Compound & Space group & Functional & Result \\
\hline
YCu2In & Pmma, no. 51 & r2SCAN & imaginary dielectric function ε2 (interband only) at 0.5 eV 80; imaginary dielectric function ε2 (interband only) at 0.75 eV 61; imaginary dielectric function ε2 (interband only) at 1 eV 29; imaginary dielectric function ε2 (interband only) at 1.25 eV 22; imaginary dielectric function ε2 (interband only) at 1.5 eV 20; imaginary dielectric function ε2 (interband only) at 2 eV 17 \\
CaPbSn2S4 & P2/m, no. 10 & r2SCAN+rVV10 & hole mass along an axis tilted 6° from [101] 0.078 mₑ; effective mass of holes in the plane normal to that direction 0.093 mₑ \\